First-principles data

Crystal; Space group; System; Theory; Result
TcOF4; No. 15; -; rVV10; "modulus of rigidity (Hill average) 9.06 GPa; Young's modulus (Voigt–Reuss–Hill average) 23.27 GPa; Poisson's ratio νH in the Hill approximation 0.284"
Föppl-structure LiO; -; -; GGA-PBEsol; "modulus of rigidity (Hill average) 53.01 GPa; Young's modulus (Voigt–Reuss–Hill average) 129.4 GPa; elastic stiffness coefficient c11 171.6 GPa; elastic stiffness coefficient c12 58.50 GPa; elastic stiffness coefficient c13 13.81 GPa"
wurtzite CdO; No. 186; input geometry: Cmc2_1, No. 36; GGA-PBEsol; "modulus of rigidity (Hill average) 16.03 GPa; Young's modulus (Voigt–Reuss–Hill average) 45.70 GPa; elastic stiffness coefficient c11 136.4 GPa; elastic stiffness coefficient c12 104.8 GPa; elastic stiffness coefficient c13 90.93 GPa; elastic stiffness coefficient c33 103.2 GPa"
NbTa4Mo; No. 12; constrained to the NbW4Mo lattice; MACE-MPA-0 (machine-learned potential); "modulus of rigidity (Hill average) 73.98 GPa; Young's modulus (Voigt–Reuss–Hill average) 207.8 GPa; Poisson's ratio νH in the Hill approximation 0.405; speed of sound (longitudinal, polycrystalline) 5.465 km s⁻¹; transverse sound velocity vt of the polycrystalline aggregate 2.187 km s⁻¹; Debye temperature from elastic constants 290.7 K"